Simulation summary

At the HSE03 level, Sn2PbTe3 in P6322 (remark: doubtful: the cell and its end members may not have kept one structure) shows a mixing energy relative to PbTe and SnTe in the P63/mmc structure of 4.101 meV per atom.